Calculated properties

| crystal | space group | functional | volume-normalised absorption cross-section of a small spherical particle in water over 400–700 nm [μm²/μm³] | volume-normalised absorption cross-section of a small spherical particle in water over 700–1350 nm [μm²/μm³] |
|---|---|---|---|---|
| Hf₂Pd₃Au₃ | R32, #155 | r2SCAN meta-GGA | 11 | 3.2 |
| LaSc₄Ga₅ | P4/mmm, #123 | r2SCAN meta-GGA | 14 | 4.0 |
| Ti₂Fe₃Al | P4/mmm, #123 | r2SCAN meta-GGA | 7.4 | 2.7 |
| Sc5Ni2Ge | I4/mcm | r2SCAN meta-GGA | 17 | 5.8 |
| Au₆GaSi | P-1, #2 | r2SCAN meta-GGA | 15 | 2.5 |
| ScTaSn | P4/nmm, #129 | r2SCAN meta-GGA | 15 | 4.3 |
| La₂SiP | Cmcm, #63 | r2SCAN+rVV10 | 13 | 6.6 |
| Ba₂Pd₆SiP | R-3m, #166 | r2SCAN meta-GGA | 18 | 7.5 |
| Ca₈Mg₂Au | C2/m, #12 | r2SCAN meta-GGA | 59 | 5.7 |
| Nb₁₂Ga₃Sn | Pmmm, #47 | r2SCAN meta-GGA | 11 | 4.6 |
| La2Zn4GaAl3 | P-4m2 | r2SCAN meta-GGA | 12 | 5.1 |
| ScCu₅Zn₂ | P4/mmm, #123 | r2SCAN meta-GGA | 21 | 4.4 |